Computed values

| compound | space group | method | isochoric specific heat at 298 K [J/(g K)] |
|---|---|---|---|
| BeCdGe<sub>2</sub>As<sub>4</sub> | I-4, No. 82 | r2SCAN | 0.319 |
| Ba<sub>2</sub>CuO<sub>2</sub>F | R-3m, No. 166 | r2SCAN | 0.342 |
| CsBrF4 | Immm | r2SCAN | 0.463 |
| Sr<sub>3</sub>ScP<sub>3</sub> | Pnma, No. 62 | r2SCAN+rVV10 | 0.406 |
| Ca<sub>3</sub>Zr<sub>2</sub>SnN<sub>6</sub> | C2/m, No. 12 | r2SCAN | 0.474 |
| Ca<sub>2</sub>CdTeO<sub>6</sub> | P2<sub>1</sub>/c, No. 14 | r2SCAN | 0.471 |
| A-site-ordered perovskite GdCu<sub>3</sub>Fe<sub>4</sub>O<sub>12</sub> | - | r2SCAN+U | 0.499 |
| MgCoCr4O8 | F-43m | r2SCAN+U | 0.595 |
| Ag<sub>2</sub>ZnGeTe<sub>4</sub> | I-4, No. 82 | r2SCAN+rVV10 | 0.224 |
| Fe9O10 | P-1 | r2SCAN+U | 0.590 |
| Ca<sub>2</sub>MgS<sub>3</sub> | P-3m1, No. 164 | r2SCAN | 0.683 |
| MgSeO4 | Pnma | r2SCAN | 0.634 |
| vacancy-ordered double perovskite rubidium hexabromotitanate(IV) | - | r2SCAN+rVV10 | 0.312 |
| thallium tetrafluoroaluminate | C2/c, No. 15 | r2SCAN | 0.398 |
| β-sodium gallate | - | r2SCAN | 0.625 |
| Ba<sub>3</sub>SnTeS<sub>4</sub> | Cmcm, No. 63 | r2SCAN+rVV10 | 0.270 |
| CoAs<sub>2</sub>O<sub>6</sub> | P-31m, No. 162 | r2SCAN+U | 0.501 |
| BaCl<sub>2</sub>·H<sub>2</sub>O | Pnma, No. 62 | r2SCAN | 0.498 |
| BaMg<sub>2</sub>V<sub>2</sub>O<sub>8</sub> | R-3, No. 148 | r2SCAN | 0.572 |
| Cs<sub>2</sub>CrF<sub>6</sub> | Fm-3m, No. 225 | r2SCAN+U | 0.448 |
| SrCl<sub>2</sub>·2H<sub>2</sub>O | C2/c, No. 15 | r2SCAN+rVV10 | 0.732 |
| YMnAlO<sub>5</sub> | Pbam, No. 55 | r2SCAN+U | 0.557 |
| Ba<sub>5</sub>OS<sub>4</sub> | I4, No. 79 | r2SCAN+rVV10 | 0.287 |
| MgCdS2 | I-42d | r2SCAN | 0.448 |
| Cs<sub>2</sub>MoSe<sub>4</sub> | Pnma, No. 62 | r2SCAN+rVV10 | 0.246 |
| Al<sub>4</sub>SiO<sub>8</sub> | C2/m, No. 12 | r2SCAN | 0.757 |
| Ni<sub>2</sub>O(SO<sub>4</sub>) | C2/m, No. 12 | r2SCAN+U | 0.591 |
| Ba<sub>2</sub>HfZrN<sub>4</sub> | P4mm, No. 99 | r2SCAN | 0.273 |
| Bi4VTe7 | P-3m1 | r2SCAN+rVV10 | 0.165 |
| (CH<sub>6</sub>N<sub>3</sub>)(BF<sub>4</sub>) | R3m, No. 160 | r2SCAN+rVV10 | 1.22 |
| La<sub>3</sub>WO<sub>6</sub>(BO<sub>3</sub>) | P6<sub>3</sub>, No. 173 | r2SCAN | 0.343 |
| BaBi<sub>2</sub>F<sub>12</sub> | P-1, No. 2 | r2SCAN+rVV10 | 0.406 |